[r²SCAN+rVV10] alpha-cristobalite SiO₂ (101) surface carrying 4.9 × 10¹⁴ single silanols/cm², band of the Si-O stretch of O bonded to Hf and Si (mixed with the Hf-O stretch of O bonded to Hf and Si; one mode per cell) at the reacting site before the step O-HfCl3* + NH3 → O-HfCl2(NH2)* + HCl (earlier: HfCl4 binds at O-H and loses Cl as HCl), cell area 1.6 nm² (remark: not checked against measurements): IR intensity per cell with the field normal to the surface = 340 km/mol
[r²SCAN+rVV10] silicon (100)-(2×1) surface with one OH group and one hydrogen atom per dimer and the groups lined up on one side of the row, band of the antisymmetric C-H stretch of CH3 bonded to N (the lower in wavenumber of 2 such; 4 modes per cell) at the reacting site after the step O-H* + Hf(NEtMe)4 → O-Hf(NEtMe)3* + HNEtMe, cell area 1.2 nm² (remark: not checked against measurements; this method's intensities are noisy on Si and Ge, and weak ones by twofold or more; the product may have lower forms): IR intensity per cell with the field normal to the surface = 26 km/mol
[rev-vdW-DF2] β-Si₃N₄(0001) with 6.0 NH₂/nm² and 6.0 NH/nm², band of the Si-H stretch of SiH3 bonded to N (2 modes per cell) at the reacting site after the step N-H* + SiH3(NiPr2) → N-SiH3* + HNiPr2, cell area 1.5 nm² (remark: not checked against measurements; the product may have lower forms): IR intensity per cell with the field normal to the surface = 56 km/mol